First-principles data

Compound; Case; Theory; Remark; Result
the aqueous cleavage of the Si-N bond of Si(NHSiH3)2(OH)-NHSiH3 (a cluster model of silicon nitride) by water (helped by H2SO4); 3 further explicit waters, etchant at 1 mol/L, its parts already together, associative path; LC-ωPBE-D3(BJ)/SMD//B3LYP-D4; "this method missed its lab check; the change with temperature is unreliable; ωB97M-V's Si-N barriers are far below those from measured etch rates"; "log10 of the Eyring rate per bond in s⁻¹ (80 °C, 1 mol/L of preassociated etchant) 6.8; log10 of the Eyring rate per bond in s⁻¹ (160 °C, 1 mol/L of preassociated etchant) 6.2"
aqueous reaction Si(NH2)3-N(SiH3)2 + H2PO4⁻ (Si–N scission, SiN_x cluster model); 3 additional explicit H₂O, etchant at 1 mol L⁻¹, associative reaction path; ωB97M-V/C-PCM//B3LYP-D4; "this method missed its lab check; the change with temperature is unreliable; probably overstates the barrier, as another protonated group would leave first; ωB97M-V's Si-N barriers are far below those from measured etch rates"; "log10 of the Eyring rate per bond in s⁻¹ (80 °C, 1 mol/L of etchant) 3.6; log10 of the Eyring rate per bond in s⁻¹ (160 °C, 1 mol/L of etchant) 3.4"
cleavage by F⁻ in water of the Si–N bond of a corner Si(OH)-NH unit in the silicon nitride cage cluster Si4(NH)6 with its remaining corners capped by H; 3 additional explicit H₂O, etchant at 1 mol L⁻¹, associative reaction path; ωB97M-V/C-PCM//B3LYP-D4; "this method missed its lab check; the change with temperature is unreliable; ωB97M-V's Si-N barriers are far below those from measured etch rates"; log10 of the Eyring rate per bond in s⁻¹ (80 °C, 1 mol/L of etchant) 2.3
HF-induced Al–F bond rupture in AlF2(H2O)3-F in aqueous media; with 3 extra explicit water molecules and 1 M etchant, route where the new group first attaches to the metal; ωB97M-V/C-PCM//B3LYP-D4; "this method missed its lab check; the change with temperature is unreliable; ωB97M-V's barriers on metals are below measured ones"; log10 of the Eyring rate per bond in s⁻¹ (80 °C, 1 mol/L of etchant) 8.0